Calculated properties

Within PET-MAD-S 1.6 (machine-learned potential), ordered Ge0.5Si2.5N4 (space group I-4, no. 82) is found to have an atomic volume of 9.8 Å^3/atom.
HgO (space group P3_221, no. 154) (uniaxially strained by -0.75% along [1-100]) was studied in PBE+D3, where its computed direct gap Eg,dir equals 0.712 eV.